First-principles data

According to r²SCAN, Pt substituting for Y (site 2 of 4) in Ba3Y4O9 (R3) (1 in 8) (remark: doubtful: the result may have an error that comes from the set-up or the analysis) has a mean dopant-site bond length (CN = 6) of 2.350 angstrom. According to r2SCAN+rVV10, the point defect Hg_{Sb} in Sn2Sb2STe4 (P-3m1) (1 out of 8) (remark: doubtful) has a mean dopant-site bond length (CN = 6) of 3.239 angstrom. According to r²SCAN, the point defect I_{Se} (site 4 of 6) in CaAsSe3 (P1) (1 out of 18) (remark: doubtful: the cell, or its vacuum, may be too small for this result) has a mean dopant-site bond length (CN = 6) of 3.281 angstrom. According to GGA-PBEsol, the point defect Cd_{Au} (6-fold site) in Au3Sb2 (P2_1/c) (1 out of 18) has a mean dopant-site bond length (CN = 6) of 2.853 angstrom and a ΔV/V (per-atom volumes) of -1.048 %. At the r²SCAN level, the point defect Cd_{In} in ScInS2 (R-3m) (1 out of 7) (remark: doubtful: the cell's symmetry or starting geometry may have kept it from a lower structure) shows a mean dopant-site bond length (CN = 6) of 3.090 angstrom. At the r²SCAN level, the point defect Ca_{Na} in NaH3PNO3 (P6_3) (1 out of 6) (remark: doubtful) shows a mean dopant-site bond length (CN = 6) of 2.355 angstrom. According to r²SCAN, the point defect Fe_{Ca} in CaNbO3 (R3c) (1 out of 6) (remark: doubtful: the run may have ended in a false, metastable or unconverged electronic or spin state) has a mean dopant-site bond length (CN = 6) of 2.289 angstrom. At the rVV10 level, Ta substituting for Nb (site 2 of 2) in Nb2MoSe4Te2 (P3m1) (12.5% Ta) (remark: doubtful: the cells may differ in a second way, such as a distortion that only some of them made, so their differences needn't come from the stated change) shows a mean dopant-site bond length (CN = 6) of 2.633 angstrom. According to r2SCAN+rVV10, the point defect P_{As} in Sn2As2Te5 (P-3m1) (7.14% P substitution) has a mean dopant-site bond length (CN = 6) of 2.900 angstrom. According to r²SCAN, the point defect Sb_{Bi} in Bi2MoO6 (P4_2/mnm) (1 out of 8) (remark: doubtful: the cell's symmetry or starting geometry may have kept it from a lower structure) has a mean dopant-site bond length (CN = 6) of 2.358 angstrom. At the r²SCAN level, the point defect Se_{Ti} in cubic strontium titanium trioxide (Pm-3m) (1 out of 8) (remark: doubtful: the cell's symmetry or starting geometry may have kept it from a lower structure) shows a mean dopant-site bond length (CN = 6) of 1.994 angstrom. According to HSE, the point defect Ir_{Ca} (site 1 of 2) in tricalcium divanadate (C2/m) (1 out of 12) (remark: doubtful: the cell's symmetry or starting geometry may have kept it from a lower structure) has a mean dopant-site bond length (CN = 6) of 2.293 angstrom.